Computed values

r2SCAN+rVV10 predicts that Tl2NiMn2O6 (R-3) (remark: the magnetic order is undecided) has a maximum magnetic moment on an individual atom of 2.53 μB, a volume magnetization μ0M of 0.29 T and a ferromagnetic stabilization energy relative to the lowest competing magnetic order of -28 meV per magnetic atom.